Computed values

With DFT (LDA), we obtain for P(S) (site 3 of 3) in Ba2HgS3 (No. 62) (4.17% P doping) a total magnetic moment per cell of 1 μB and a maximum spin magnetic moment on a single atom of 0.533 μB.
Calculations on neutral H(i) in AcLi2NaP2 (No. 164) (periodic cell with 54 atoms) with M05 (remark: doubtful) yield a total magnetic moment per cell of 1 μB.